Calculated properties

AuIn5Sb6 (#21) by r2SCAN => ρ_calc 6.080 g/cm³, mean nearest-neighbour distance 2.771 angstrom, lattice parameter a 6.441 angstrom, lattice parameter b 19.66 angstrom, c-axis lattice parameter 6.476 angstrom, average distance from the Au site to its 4 nearest neighbors 2.680 angstrom
Ti4ZrC2Se (P-6m2) by r2SCAN => ρ_calc 5.485 g/cm³, mean nearest-neighbour distance 2.333 angstrom, lattice parameter a 3.172 angstrom, c-axis lattice parameter 13.40 angstrom, average distance from the Zr site to its 12 nearest neighbors 3.175 angstrom